Simulation summary

According to transition-state theory on r2SCAN+rVV10 with RPBE's prefactor, isolated Ta(ads) at step B (triangular microfacet) of Co(0001) (remark: this method missed its lab check on barriers; the prefactor is assumed, and may be tenfold off) has a single-path rate of adatom descent at the step via atomic exchange at 25 °C of 2.8e+08 s⁻¹, a single-path rate of adatom descent at the step via atomic exchange at 100 °C of 1.7e+09 s⁻¹, a single-path rate of adatom descent at the step via atomic exchange at 250 °C of 1.3e+10 s⁻¹ and a single-path rate of adatom descent at the step via atomic exchange at 400 °C of 3.9e+10 s⁻¹.
At the transition-state theory on r2SCAN+rVV10 level, one Sb adatom at the A step of Zn(0001), the step with a square microfacet (remark: this method missed its lab check on barriers) shows a single-path rate of adatom descent at the step via atomic exchange at 25 °C of 7.2e+10 s⁻¹.
According to transition-state theory on PBEsol with r2SCAN+rVV10's prefactor, an isolated Nb adatom at a close-packed step edge of Ag(100) (remark: the same calculation in r2SCAN+rVV10 missed its lab check on barriers; the adatom is metastable, as it's lower once it enters or rearranges the surface; the prefactor is assumed, and may be tenfold off) has a single-path rate of adatom descent at the step via atomic exchange at 25 °C of 1.2e+07 s⁻¹, a single-path rate of adatom descent at the step via atomic exchange at 100 °C of 1.5e+08 s⁻¹, a single-path rate of adatom descent at the step via atomic exchange at 250 °C of 2.5e+09 s⁻¹ and a single-path rate of adatom descent at the step via atomic exchange at 400 °C of 1.2e+10 s⁻¹.
At the transition-state theory on r2SCAN+rVV10 with PBEsol's prefactor level, a single Mo adatom at a close-packed step, with Ni in every second site of its edge, of Mo(110) (remark: this method missed its lab check on barriers; the adatom is metastable, as it's lower once it enters or rearranges the surface; the slab's magnetism may be an artefact; the added element's arrangement is assumed; the prefactor is assumed, and may be tenfold off) shows a single-path rate of adatom descent at the step via atomic exchange at 25 °C of 1.6e+07 s⁻¹, a single-path rate of adatom descent at the step via atomic exchange at 100 °C of 1.7e+08 s⁻¹, a single-path rate of adatom descent at the step via atomic exchange at 250 °C of 2.5e+09 s⁻¹ and a single-path rate of adatom descent at the step via atomic exchange at 400 °C of 1.1e+10 s⁻¹.
According to transition-state theory on RPBE with r2SCAN+rVV10's prefactor, isolated Fe(ads) at step B (triangular microfacet) of Cu(111) (remark: the same calculation in r2SCAN+rVV10 missed its lab check on barriers; the prefactor is assumed, and may be tenfold off) has a single-path rate of adatom descent at the step via atomic exchange at 25 °C of 2e+10 s⁻¹ and a single-path rate of adatom descent at the step via atomic exchange at 100 °C of 5.2e+10 s⁻¹.
According to transition-state theory on PBEsol with r2SCAN+rVV10's prefactor, isolated In(ads) at step B (triangular microfacet) of Au(111) (remark: the same calculation in r2SCAN+rVV10 missed its lab check on barriers; the prefactor is assumed, and may be tenfold off) has a single-path rate of adatom descent at the step via atomic exchange at 25 °C of 2.8e+08 s⁻¹, a single-path rate of adatom descent at the step via atomic exchange at 100 °C of 1.5e+09 s⁻¹, a single-path rate of adatom descent at the step via atomic exchange at 250 °C of 1e+10 s⁻¹ and a single-path rate of adatom descent at the step via atomic exchange at 400 °C of 2.9e+10 s⁻¹.